Calculated properties

crystal; symmetry; case; functional; remark; result
GaN; -; Cu_Ga, neutral, 2 unpaired electrons, 1e20 defects/cm³; r²SCAN + T-matrix and Boltzmann transport; "this method missed its lab check; leaves out scattering by the defect's spin or reorientation; rough, as its electronic state depends on the k-points"; "mean phonon-defect scattering rate from the force-constant change alone (1 THz) 0.28 ns⁻¹; mean phonon-defect scattering rate from the force-constant change alone (1.5 THz) 1.5 ns⁻¹; mean phonon-defect scattering rate from the force-constant change alone (2 THz) 5.2 ns⁻¹; mean phonon-defect scattering rate from the force-constant change alone (3 THz) 33 ns⁻¹; mean phonon-defect scattering rate from the force-constant change alone (4 THz) 66 ns⁻¹; mean phonon-defect scattering rate from the force-constant change alone (6 THz) 38 ns⁻¹"
hydroxylated monoclinic ZrO2(-111), with 4.5 bridging OH per nm²; -; "C atom (bonded to 3 H and N; one of 8 alike) of intact adsorbed Ti(NMe2)4, coverage 0.75 per nm²"; PBEsol ΔSCF on r²SCAN+rVV10 geometries; "its lab check passed, but had no case like this; a bond of the surface opens"; core-level C 1s binding energy (from the vacuum level of the adsorbate-free surface, calibrated to one measured line) 289.96 eV
clean anatase TiO2(101); -; "N atom (in C2H6N; bonded to 2 C, and to Ti of the surface) of the adsorbed product of the step Ta(NMe2)5 → Ta(NMe2)4* + NMe2*, coverage 0.86 per nm²"; r²SCAN ΔSCF on r²SCAN+rVV10 geometries; "not checked against measurements; the product may have lower forms"; "core-level N 1s binding-energy shift (relative to N bonded to 2 C and Ta in gaseous Ta(NMe2)5, a mean over 5 such atoms) 0.09 eV; initial-state part of the N 1s shift (relative to N bonded to 2 C and Ta in gaseous Ta(NMe2)5, a mean over 5 such atoms) 1.53 eV; final-state (screening) part of the N 1s shift (relative to N bonded to 2 C and Ta in gaseous Ta(NMe2)5, a mean over 5 such atoms) -1.44 eV"
alpha-quartz GeO2; No. 152; N_O-N_O associate, charge +1, spin 1/2, about C1 symmetry, nucleus: Ge with 3 O at 1.72 to 1.74 Å and 1 N at 1.95 Å, 1.95 Å from the atom with the most spin; PBEsol on HSE06 geometries; -; "quadrupole coupling eQVzz/h of ⁷³Ge -44.3 MHz; net spin on the atom (in its Voronoi cell) 0.003 electrons"